Crystal  Space group  Method  N(EF) with SOC [per eV per atom]
BiNiSe  P213  r²SCAN  0.53
BiMoS  C2/m, #12  r2SCAN+rVV10  0.27
Bi2NiCoO6  P2_1/c, #14  r²SCAN  0.39
Ba2IrCu  R3m, #160  r2SCAN+rVV10  0.41